Simulation summary

compound; system; method; remark; energy referenced to the polar Pca21 film [meV per formula unit]
Ce-substituted Pbca Hf0.5Zr0.5O2 (antipolar orthorhombic), Ce/(all cations) = 6.25%; film constrained in plane to the (111) net of the polar phase, biaxially strained by +2%, own lowest-energy orientation, alloy modeled by one Hf15Zr15Ce2O64 SQS; PBEsol; not checked against measurements; -5.1
antipolar o-ZrO2 (Pbca); on a (001) polar-phase template at -1% epitaxial strain, each phase in its own minimum-energy orientation; r2SCAN+rVV10; not checked against measurements; -19.5
tetragonal (P42/nmc) HfO2 with Ti on 6.25% of the cation sites; clamped to the polar phase's (001) plane at -2% biaxial strain, in its own lowest orientation, one quasi-random Hf30Ti2O64 cell; r2SCAN+rVV10; "this method missed its lab check; the tetragonal cell is distorted, and is tetragonal only on average"; 45.2
t-phase ZrO2 (P42/nmc) with 6.25% Gd (cation-site basis) and 1.56% compensating O vacancies (O-site basis); film constrained in plane to the (001) net of the polar phase, biaxially strained by -3%, own lowest-energy orientation, alloy modeled by one Zr30Gd2O63 SQS; HSE06 on r2SCAN+rVV10 geometries; the same calculation in r2SCAN+rVV10 missed its lab check; -29.7
monoclinic Hf0.5Zr0.5O2 (P21/c) alloyed with Ge at 6.25% of the metal sites; film constrained in plane to the (111) net of the polar phase, biaxially strained by -1%, own lowest-energy orientation, alloy modeled by one Hf15Zr15Ge2O64 SQS; r2SCAN; "not checked against measurements; the monoclinic phase is strongly distorted"; -16.7
monoclinic (P21/c) ZrO2 with Ge on 6.25% of the cation sites; clamped to the polar phase's (001) plane at 0% biaxial strain, in its own lowest orientation, one quasi-random Zr30Ge2O64 cell; PBEsol; not checked against measurements; -30.6
polar Pca2₁ phase of Hf0.5Zr0.5O2 with 6.25 cat.% Y and compensating vacancies on 1.56% of O sites; film constrained in plane to the (111) net of the polar phase, biaxially strained by +3%, own lowest-energy orientation, alloy modeled by one Hf15Zr15Y2O63 SQS; r2SCAN; not checked against measurements; 0.0
monoclinic (P21/c) ZrO2 with Ba on 3.12% of the cation sites and compensating vacancies on 1.56% of the O sites; clamped to the polar phase's (001) plane at -2% biaxial strain, in its own lowest orientation, one quasi-random Zr31BaO63 cell; PBEsol; not checked against measurements; -26.8
monoclinic ZrO2 (P21/c) alloyed with Ti at 6.25% of the metal sites; film constrained in plane to the (001) net of the polar phase, biaxially strained by -3%, own lowest-energy orientation, alloy modeled by one Zr30Ti2O64 SQS; PBEsol; not checked against measurements; -48.0
tetragonal (P42/nmc) ZrO2 with Y on 6.25% of the cation sites and compensating vacancies on 1.56% of the O sites; clamped to the polar phase's (111) plane at +2% biaxial strain, in its own lowest orientation, one quasi-random Zr30Y2O63 cell; r2SCAN; "the same calculation in r2SCAN+rVV10 missed its lab check; the tetragonal cell is distorted, and is tetragonal only on average"; -7.2
polar Pca2₁ phase of Hf0.5Zr0.5O2 with 6.25 cat.% Gd and compensating vacancies on 1.56% of O sites; film constrained in plane to the (111) net of the polar phase, biaxially strained by +2%, own lowest-energy orientation, alloy modeled by one Hf15Zr15Gd2O63 SQS; PBEsol; not checked against measurements; 0.0
polar orthorhombic (Pca21) ZrO2 with Ce on 6.25% of the cation sites; clamped to the polar phase's (111) plane at +2% biaxial strain, in its own lowest orientation, one quasi-random Zr30Ce2O64 cell; LDA; not checked against measurements; 0.0
polar orthorhombic (Pca21) ZrO2 with Sc on 6.25% of the cation sites and compensating vacancies on 1.56% of the O sites; clamped to the polar phase's (111) plane at +2% biaxial strain, in its own lowest orientation, one quasi-random Zr30Sc2O63 cell; r2SCAN; not checked against measurements; 0.0
non-polar Pbcn phase of HfO2 with 6.25% of the cations replaced by Si; film constrained in plane to the (001) net of the polar phase, biaxially strained by -3%, own lowest-energy orientation, alloy modeled by one Hf30Si2O64 SQS; r2SCAN; not checked against measurements; -70.6
O-deficient, Ba-doped monoclinic HfO2 (P21/c), 3.12% of cation sites holding Ba and 1.56% of O sites empty for charge neutrality; film constrained in plane to the (001) net of the polar phase, biaxially strained by -2%, own lowest-energy orientation, alloy modeled by one Hf31BaO63 SQS; HSE06 on r2SCAN+rVV10 geometries; not checked against measurements; -39.7
polar Pca2₁ phase of Hf0.5Zr0.5O2 with 3.12 cat.% Mg and compensating vacancies on 1.56% of O sites; film constrained in plane to the (111) net of the polar phase, biaxially strained by +1%, own lowest-energy orientation, alloy modeled by one Zr16Hf15MgO63 SQS; HSE06 on r2SCAN+rVV10 geometries; not checked against measurements; 0.0
polar orthorhombic (Pca21) HfO2 with Ce on 6.25% of the cation sites; clamped to the polar phase's (001) plane at 0% biaxial strain, in its own lowest orientation, one quasi-random Hf30Ce2O64 cell; PBEsol; not checked against measurements; 0.0
Ca-substituted Pbca ZrO2 (antipolar orthorhombic), Ca/(all cations) = 3.12%, compensating O vacancy site fraction = 1.56%; film constrained in plane to the (001) net of the polar phase, biaxially strained by -1%, own lowest-energy orientation, alloy modeled by one Zr31CaO63 SQS; PBEsol; not checked against measurements; -14.0
Sc-substituted Pbca Hf0.5Zr0.5O2 (antipolar orthorhombic), Sc/(all cations) = 6.25%, compensating O vacancy site fraction = 1.56%; film constrained in plane to the (001) net of the polar phase, biaxially strained by -3%, own lowest-energy orientation, alloy modeled by one Hf15Zr15Sc2O63 SQS; PBEsol; not checked against measurements; -81.8
polar Pca2₁ phase of Hf0.5Zr0.5O2 with 6.25 cat.% La and compensating vacancies on 1.56% of O sites; film constrained in plane to the (001) net of the polar phase, biaxially strained by +3%, own lowest-energy orientation, alloy modeled by one Hf15Zr15La2O63 SQS; HSE06 on r2SCAN+rVV10 geometries; not checked against measurements; -23.0
O-deficient, Ga-doped monoclinic Hf0.5Zr0.5O2 (P21/c), 6.25% of cation sites holding Ga and 1.56% of O sites empty for charge neutrality; film constrained in plane to the (001) net of the polar phase, biaxially strained by +1%, own lowest-energy orientation, alloy modeled by one Hf15Zr15Ga2O63 SQS; LDA; not checked against measurements; -35.6
polar orthorhombic (Pca21) HfO2 with Al on 6.25% of the cation sites and compensating vacancies on 1.56% of the O sites; clamped to the polar phase's (001) plane at -2% biaxial strain, in its own lowest orientation, one quasi-random Hf30Al2O63 cell; PBEsol; not checked against measurements; -18.2
t-phase ZrO2 (P42/nmc) with 6.25% Al (cation-site basis) and 1.56% compensating O vacancies (O-site basis); film constrained in plane to the (001) net of the polar phase, biaxially strained by -3%, own lowest-energy orientation, alloy modeled by one Zr30Al2O63 SQS; PBEsol; the same calculation in r2SCAN+rVV10 missed its lab check; -34.4
polar Pca2₁ phase of ZrO2 with 3.12 cat.% Sr and compensating vacancies on 1.56% of O sites; film constrained in plane to the (001) net of the polar phase, biaxially strained by -1%, own lowest-energy orientation, alloy modeled by one Zr31SrO63 SQS; r2SCAN; not checked against measurements; 0.0
Ti-substituted Pbca Hf0.5Zr0.5O2 (antipolar orthorhombic), Ti/(all cations) = 6.25%; film constrained in plane to the (001) net of the polar phase, biaxially strained by +3%, own lowest-energy orientation, alloy modeled by one Hf15Zr15Ti2O64 SQS; LDA; not checked against measurements; -21.6
Mg-substituted Pbca ZrO2 (antipolar orthorhombic), Mg/(all cations) = 3.12%, compensating O vacancy site fraction = 1.56%; film constrained in plane to the (111) net of the polar phase, biaxially strained by -3%, own lowest-energy orientation, alloy modeled by one Zr31MgO63 SQS; r2SCAN; not checked against measurements; -17.8
t-HfO2 (P42/nmc); on a (111) polar-phase template at -1% epitaxial strain, each phase in its own minimum-energy orientation; PBEsol; the same calculation in r2SCAN+rVV10 missed its lab check; 71.5
O-deficient, Ca-doped monoclinic HfO2 (P21/c), 3.12% of cation sites holding Ca and 1.56% of O sites empty for charge neutrality; film constrained in plane to the (001) net of the polar phase, biaxially strained by -1%, own lowest-energy orientation, alloy modeled by one Hf31CaO63 SQS; HSE06 on r2SCAN+rVV10 geometries; not checked against measurements; -48.6
non-polar orthorhombic (Pbcn) HfO2 with Sr on 3.12% of the cation sites and compensating vacancies on 1.56% of the O sites; clamped to the polar phase's (001) plane at -2% biaxial strain, in its own lowest orientation, one quasi-random Hf31SrO63 cell; HSE06 on r2SCAN+rVV10 geometries; not checked against measurements; -20.7
monoclinic (P21/c) HfO2 with Mg on 3.12% of the cation sites and compensating vacancies on 1.56% of the O sites; clamped to the polar phase's (111) plane at +2% biaxial strain, in its own lowest orientation, one quasi-random Hf31MgO63 cell; HSE06 on r2SCAN+rVV10 geometries; not checked against measurements; -2.9
t-Hf0.5Zr0.5O2 (P42/nmc); film constrained in plane to the (001) net of the polar phase, biaxially strained by +1%, own lowest-energy orientation, alloy modeled by one Hf16Zr16O64 SQS; LDA; the same calculation in r2SCAN+rVV10 missed its lab check; 57.1
Si-substituted Pbca ZrO2 (antipolar orthorhombic), Si/(all cations) = 6.25%; film constrained in plane to the (111) net of the polar phase, biaxially strained by 0%, own lowest-energy orientation, alloy modeled by one Zr30Si2O64 SQS; r2SCAN+rVV10; not checked against measurements; 26.8